We ran r2SCAN meta-GGA on Cd substituting for In in LaScIn [P4/nmm] (1 in 8) and found that its density of states within about 0.4 eV of the Fermi level is 1.139 states/eV per atom.
We ran PET-OMat-S (machine-learned potential) on V3W3Cr2 [Immm, orthorhombic] and found that its shear modulus (Hill average) is 80.73 GPa, its Young's modulus (Hill average) is 217.6 GPa, its Poisson's ratio (Hill average) is 0.347, its longitudinal speed of sound in a polycrystal is 5.370 km/s, its transverse speed of sound in a polycrystal is 2.596 km/s and its elastic Debye temperature is 360.4 K.
When a neutral Ti interstitial in Hf3TiS4Se4 [P-3m1] (36-atom cell, from the pure elements) is calculated with rVV10, the defect formation energy is -1.0 eV.
We ran rMS-RPBEl on RhCo2Ni [P4mm, tetragonal] and found that its net moment is 1.3 μB per atom.
When the (110) surface of MgNi2Sb [Fm-3m] (8.6 Å film) is calculated with r2SCAN meta-GGA, the mean distance to the nearest neighbour is 2.563 Å, the distance between the film's outermost nuclei is 6.968 Å and the shortest distance between two atoms is 2.493 Å.
We ran PET-OMat-S (machine-learned potential) on a neutral Br monovacancy (next to 1 Br) in Cs2AuBr7 [I4/mmm, tetragonal] (30-atom cell, from the pure elements) and found that its defect formation energy is 1.3 eV.
When Al substituting for Ni in NbNi2 [Fd-3m] (1 in 16) is calculated with GGA-PBEsol, the density of states within about 0.4 eV of the Fermi level is 1.347 states/eV per atom.
We ran r2SCAN meta-GGA on the (110) surface of OsAl2 [I4/mmm] (8.9 Å film) and found that its calculated band gap is 0.0 eV.